Calculated properties

Q: What does vdW-DF give for a two-dimensional (2D) nanosheet of MoS2Se2W (Cm, monoclinic) (number of layers: 2) (remark: doubtful)?
A: The electron affinity χ is 4.06 eV.

Task: estimate the DFT (LDA) result for a phosphorus dopant on a sulfur site (P_S) in a sheet of Pt3SSe5 (site fraction 1/4) (remark: doubtful).
Answer: electron affinity χ 5.49 eV

Task: estimate the DFT (PBEsol) result for the (0001) hexagonal diamond Si surface (H-terminated 12.7 Å slab).
Answer: electron affinity χ 3.88 eV

Q: What does DFT (PBEsol) give for a film with its surfaces parallel to the (10-10) planes of AlAs (thickness ≈ 14 Å, Sb substituted for the outermost As)?
A: The electron affinity χ is 3.87 eV.

Q: What does DFT (LDA) give for the (11-20) SSeZn2 surface (R3m, rhombohedral) (7.8 Å slab)?
A: The electron affinity χ is 3.79 eV.

Q: What does vdW-DF-C09 give for a two-dimensional (2D) nanosheet of alpha-O2Pt (P-3m1, trigonal) (number of layers: 4)?
A: The electron affinity χ is 5.87 eV.

Task: estimate the rVV10 result for a two-dimensional (2D) nanosheet of Nb2S5 (Pmmn, orthorhombic) (1-layer-thick film).
Answer: electron affinity χ 5.80 eV

Q: What does DFT (r2SCAN) give for the (10-10) GeSn surface (P6_3mc, hexagonal) (H-terminated 11.2 Å slab)?
A: The electron affinity χ is 3.82 eV.

Q: What does DFT (LDA) give for a two-dimensional (2D) nanosheet of BiSSbTe2 (R3m, rhombohedral) (number of layers: 2) (remark: doubtful)?
A: The electron affinity χ is 5.62 eV.

Q: What does DFT (PBEsol) give for the (100) ferroelectric orthorhombic O2Zr surface (7.9 Å slab)?
A: The electron affinity χ is 3.75 eV.
Experiment gives O2Zr (phase not stated) an electron affinity of 2.5 eV.

Q: What does DFT (r2SCAN) give for a two-dimensional (2D) nanosheet of CdO3P?
A: The electron affinity χ is 5.83 eV.

Task: estimate the DFT (PBEsol) result for the (010) HfO4Ti surface (P2_12_12, orthorhombic) (5.1 Å slab).
Answer: electron affinity χ 3.71 eV

Task: estimate the HSE06@PBE result for the (100) O3SnZn surface (C2/m, monoclinic) (12.6 Å slab).
Answer: electron affinity χ 5.37 eV

Q: What does PBE0@PBE give for the (111) Cs2I6Sn double perovskite surface (13.9 Å slab)?
A: The electron affinity χ is 4.88 eV.

Q: What does HSE06@PBE give for a film with its surfaces parallel to the (001) planes of O4SiZr (ca. 13 Å thick)?
A: The electron affinity χ is 2.45 eV.

Task: estimate the DFT (PBE) result for the (110) surface of CrNbO4 (I41md) (4.7 Å film).
Answer: electron affinity χ 5.03 eV

Task: estimate the DFT (PBE) result for the (110) surface of YScInN3 (I4mm) (7.1 Å film).
Answer: electron affinity χ 2.94 eV

Q: What does DFT (PBE) give for a film with its surfaces parallel to the (110) planes of ClLi (thickness ≈ 7 Å, Na substituted for the outermost Li)?
A: The electron affinity χ is 1.52 eV.

Task: estimate the hybrid DFT (HSE06) result for a sheet of SnS.
Answer: electron affinity χ 2.83 eV

Task: estimate the TPSS result for a two-dimensional (2D) nanosheet of MoS4W (Pmma, orthorhombic) (1-layer-thick film).
Answer: electron affinity χ 4.08 eV

Q: What does DFT (PBE) give for the (100) surface of CsLiTeO4 (I-4) (9.1 Å film)?
A: The electron affinity χ is 4.12 eV.

Task: estimate the HSE06+D3(BJ) result for the (11-20) AlAs4Ga3 surface (P3m1, trigonal) (4.0 Å slab).
Answer: electron affinity χ 3.46 eV

Q: What does PBE+D3(BJ) give for a two-dimensional (2D) nanosheet of S3SeW2 (Cm, monoclinic) (number of layers: 3) (remark: doubtful)?
A: The electron affinity χ is 3.53 eV.

Task: estimate the DFT (PBEsol) result for the (110) O4SiSn surface (I4_1/amd, tetragonal) (4.6 Å slab).
Answer: electron affinity χ 6.21 eV

Q: What does DFT (PBEsol) give for the (001) surface of orthorhombic ZnSb (Pbca) (8.1 Å film)?
A: The electron affinity χ is 4.22 eV.

Task: estimate the DFT (PBEsol) result for a two-dimensional (2D) nanosheet of Ge2SSe (P2_1/m, monoclinic) (1-layer-thick film).
Answer: electron affinity χ 3.45 eV

Q: What does hybrid DFT (HSE06) give for the (001) surface of NaBH4 (P42/nmc) (11.6 Å film)?
A: The electron affinity χ is 0.78 eV.

Task: estimate the r2SCAN+rVV10 result for a two-dimensional (2D) nanosheet of Ge2S5Sc2 (P-3m1, trigonal) (1-layer-thick film).
Answer: electron affinity χ 5.04 eV

Task: estimate the HSE06@PBE result for a two-dimensional (2D) nanosheet of GaInSe2 (C2/m, monoclinic) (number of layers: 2).
Answer: electron affinity χ 3.94 eV

Q: What does PBE+D3(BJ) give for the (0001) alpha-quartz O2Si surface (5.5 Å slab)?
A: The electron affinity χ is 4.49 eV.
Experiment gives O2Si (amorphous) an electron affinity of 0.9 eV (300 K, approximate).

Task: estimate the DFT (r2SCAN) result for the (010) GaInN4Sc2 surface (P2_1/m, monoclinic) (6.3 Å slab).
Answer: electron affinity χ 3.25 eV

Task: estimate the HSE06@PBE result for the (11-20) AlInP2 surface (P3m1, trigonal) (18.0 Å slab).
Answer: electron affinity χ 3.67 eV